DFT results

Compound; System; Method; Remark; Result
amorphous HfO2 with 6.7 OH per nm²; "reaction [C4H9S]* + MoCl5 → Cl* + [C4H9S]MoCl4 at a full inhibitor layer of butanethiol (bound by BuSH + OH* → C4H9S* + H2O; 3.3 per nm²), less one molecule per cell,, 1.19 nm² cell, gas at 10 Pa"; transition-state theory on HSE06-D3(BJ)//r²SCAN+rVV10; "not checked against measurements; from a constrained structure, not a true saddle; in the adsorbed product the ligand only bridges to the surface; one patch of a glass that a learned potential made; the products lie above the transition state; with estimated vibrations"; "common logarithm of the net per-site reaction rate in s⁻¹ at 250 °C, competition from other reactions ignored 4.1; common logarithm of the net per-site reaction rate in s⁻¹ at 400 °C, competition from other reactions ignored 4.1; common logarithm of the net per-site reaction rate in s⁻¹ at 550 °C, competition from other reactions ignored 4.0"
clean (110) surface of molybdenum; reaction CF3COOH → C2OF3* + O* + H* (in which further bonds part too), 1.12 nm² supercell, gas pressure 10 Pa; transition-state theory on rev-vdW-DF2//r²SCAN+rVV10; "this method missed its lab check on sticking probabilities; other bonds change too"; "common logarithm of the net per-site reaction rate in s⁻¹ at 150 °C, competition from other reactions ignored 4.4; common logarithm of the net per-site reaction rate in s⁻¹ at 250 °C, competition from other reactions ignored 4.3; common logarithm of the net per-site reaction rate in s⁻¹ at 350 °C, competition from other reactions ignored 4.3; common logarithm of the net per-site reaction rate in s⁻¹ at 450 °C, competition from other reactions ignored 4.3"